Computed values

According to HSE06 ΔSCF on r2SCAN geometries, a Ga atom (neighbours O at 1.90, 1.91, 1.94, 1.94 and 1.94 Å; nearest metal Ga at 2.88 Å; 2.41 Å from the defect) at interstitial H (charge +1; as a hydroxyl; nearest metals Zn at 2.3 Å, Ga at 2.4 Å, Ga at 2.9 Å, Zn at 3.0 Å and Ga at 3.1 Å) in a-GaZnO (Ga:Zn = 2:1) (remark: not checked against measurements; a learned potential made the glass; includes a lasting rearrangement of the glass; without the cell's charged background, about 0.2 eV higher per unit of positive charge) has a Ga 2p core-level binding energy shift relative to the Ga average in the defect-free film of 0.11 eV.